DFT results

HSE06 run on Bi2CuO2I3 (P4/nmm, tetragonal) finished: theoretical smallest direct band-gap energy Eg,dir = 1.00 eV
DD-r²SCANH with spin-orbit coupling run on KAg3TiS4 (P-43m, cubic) finished: theoretical band-gap energy = 3.05 eV
r2SCAN run on CsCdAsS3 (Ama2, orthorhombic) finished: volumetric mass density = 3.96 g/cm³, E_hull (compound itself excluded from the hull) = 44 meV/atom
r2SCAN run on spinel LiCr2O4 finished: volumetric mass density = 4.23 g/cm³, E_hull (compound itself excluded from the hull) = 15 meV/atom, cohesive energy per atom = 5.17 eV/atom, density of states at the Fermi level = 0.56 per eV per atom